ZrW2TaSe6S2 (Pm)
functional: PBE+D3(BJ)
E_f: -0.80 eV per atom

CdSrSbF(1 0 0) surface (P4/nmm), 8.9 Å thick film
functional: PBE+D3(BJ)
electron affinity χ: 2.50 eV

NiKS2(0 0 1) surface (C2/c), 7.6 Å thick film
functional: PBE
DOS within ~0.2 eV of EF: 0.869 states/eV per atom

ordered Mg0.2Zn0.8S (R3m)
functional: WC
computed widest DOS gap near the Fermi level EF: 2.251 eV
computed gap between the highest occupied and lowest unoccupied levels: 2.251 eV

Ga2S2Te (I41md), (100) surface, 14.5 Å film
functional: PBE
average distance from each atom to its closest neighbor: 2.383 angstrom
distance between the top and bottom atomic planes of the slab: 14.70 angstrom
shortest interatomic distance: 2.272 angstrom

TaNb4C4N (Amm2)
functional: LDA
remark: doubtful: it includes the strain energy of another functional's geometry
mixing enthalpy with respect to Amm2 Nb4TaN5 and Amm2 Nb4TaC5: -13.33 meV atom⁻¹

A15 PtNb3, palladium on the platinum site (PdPt), 1 out of 8
functional: PBEsol
a: 5.127 angstrom
average distance from the impurity site to the 12 nearest atoms: 2.872 angstrom
ΔV/V (per-atom volumes): 0.031 %

RuO2 (P42/mnm)
functional: LDA
DOS within ~0.4 eV of EF: 0.699 states/eV per atom